First-principles data

Crystal; Space group; System; Method; Remark; Result
ordered NbAs0.5P0.5; No. 7; under biaxial strain of -1.5% in the (001) plane; PBE; -; "energy relative to the unstrained cell 8.249 meV/atom; mean in-plane stress, positive in tension -5.029 GPa"
NiAs-type MoN; P63/mmc; -2% uniaxial strain along [1-100]; PBE; -; "energy relative to the unstrained cell 6.245 meV/atom; uniaxial stress, positive in tension -9.868 GPa"
MoWZr; No. 74; under biaxial strain of +0.5% in the (001) plane; EAM (force field); -; "energy relative to the unstrained cell 1.003 meV/atom; mean in-plane stress, positive in tension 1.737 GPa"
GaInO3; No. 8; +2% strain applied along the [010] axis; PBE; -; "energy relative to the unstrained cell 2.573 meV/atom; uniaxial stress, positive in tension 3.300 GPa"
Bi2Sb2Te3Se3; -; ultrathin sheet, isotropic in-plane strain of -1.6%; PBE; -; "energy relative to the unstrained cell 3.973 meV/atom; mean in-plane stress, positive in tension -1.215 N/m"
PbGe4; I-4m2; +1.2% biaxial strain in the (001) plane; optB88-vdW; -; "energy relative to the unstrained cell 1.770 meV/atom; mean in-plane stress, positive in tension 0.758 GPa"
Zn3HgS2Se2; No. 8; -0.75% strain applied along the [100] axis; MACE-MPA-0 (machine-learned potential); -; "energy relative to the unstrained cell 0.313 meV/atom; uniaxial stress, positive in tension -0.568 GPa"
Sc2PbS4; Pnma; +1.2% biaxial strain in the (001) plane; PET-MAD-S 1.6 (machine-learned potential); -; "energy relative to the unstrained cell 2.032 meV/atom; mean in-plane stress, positive in tension 1.239 GPa"
TiHfSr2O6; No. 87; under biaxial strain of +1.5% in the (001) plane; MACE-MPA-0 (machine-learned potential); -; "energy relative to the unstrained cell 5.202 meV/atom; mean in-plane stress, positive in tension 4.166 GPa"
boron nitride; No. 194; +3.6% (0001) biaxial strain, out-of-plane dimension fixed; optB88-vdW; -; "energy relative to the unstrained cell 71.05 meV/atom; mean in-plane stress, positive in tension 32.56 GPa"
rock-salt lead monotelluride; No. 225; under biaxial strain of -1% in the (110) plane; MACE-MPA-0 (machine-learned potential); -; "energy relative to the unstrained cell 1.566 meV/atom; mean in-plane stress, positive in tension -0.718 GPa"
MoWS3Se; No. 156; under biaxial strain of -2.25% in the (0001) plane; GFN1-xTB (tight binding); doubtful: it relaxed to a cell whose proportions differ from the given one's by over 8%; "energy relative to the unstrained cell 11.93 meV/atom; mean in-plane stress, positive in tension -4.986 GPa"
ordered CdS0.5Se0.5; No. 115; under biaxial strain of -1.2% in the (001) plane; PET-OMAD-S (machine-learned potential); -; "energy relative to the unstrained cell 1.035 meV/atom; mean in-plane stress, positive in tension -0.528 GPa"
AlCu2Ni; No. 65; +3% (010) biaxial strain, out-of-plane dimension fixed; PET-OMat-S (machine-learned potential); -; "energy relative to the unstrained cell 18.16 meV/atom; mean in-plane stress, positive in tension 7.493 GPa"
CeNO4; No. 63; +1.5% strain applied along the [100] axis; MACE-MPA-0 (machine-learned potential); -; "energy relative to the unstrained cell 0.376 meV/atom; uniaxial stress, positive in tension 0.427 GPa"
ordered Mg0.25Zn0.75O; No. 156; under biaxial strain of -1.5% in the (10-10) plane; MACE-MPA-0+D3(BJ) (machine-learned potential); -; "energy relative to the unstrained cell 2.953 meV/atom; mean in-plane stress, positive in tension -2.581 GPa"